Calculated properties

When Hf2SiAs3 [P-4m2] is calculated with r²SCAN, the energy of formation is -0.80 eV/atom.

When Cd3Mg12BaTe16 [I-43m] is calculated with HSEsol, the net moment is 0.00 μB/atom.